DFT results

Task: estimate the r2SCAN result for CsHgIn6 (space group R-3m).
Answer: calculated band-gap energy 0.0 eV

Q: What does Boltzmann equation in r2SCAN+U give for barium manganate(V) (Ba3Mn2O8) (space group R-3m) (remark: without scattering by spins)?
A: The κL,max/κL,min at 300 K from the r²SCAN+U phonon BTE is 1.19, the smallest principal value of the lattice thermal conductivity tensor at 300 K from the Boltzmann transport equation with r²SCAN+U is 0.93 W m-1 K-1 and the isotropically averaged lattice contribution to the thermal conductivity at 300 K (DFT+U, r2SCAN functional) is 0.98 W m-1 K-1.

Task: estimate the an independent-particle absorption spectrum (r2SCAN, shifted to HSE06's gap) result for Ba3IrO6 (space group C2/m) (remark: by direct transitions alone, 0.38 eV above the indirect gap).
Answer: absorption onset (α = 1 μm⁻¹) 2.33 eV

Q: What does a photodiode's simulation (drift-diffusion, with HSE06's gap and carriers and r2SCAN's spectrum) give for ZnIn2GeN4 (space group I-42m) (remark: for evenly absorbed light, since the calculation absorbs none)?
A: The photodetector bandwidth is 27.71 GHz and the saturation current density J_sat is 8424.4 A/cm².